First-principles data

compound; case; functional; remark; quadrupole coupling C_Q of ¹⁷O [MHz]
reduced-density amorphous InGaZnO4 (ρ = 4.75 g cm⁻³); "O atom (bonded to 1 Ga and 2 Zn; 3.88 Å from the defect) at an O vacancy holding one H (charge +1; as H on metal; the missing O was bonded to 2 In and 1 Ga; nearest metals Ga at 1.8 Å, In at 2.3 Å, In at 2.7 Å, Zn at 3.2 Å and In at 3.5 Å)"; LAK on r2SCAN geometries; "such values missed their lab check; a learned potential made the glass"; 3.43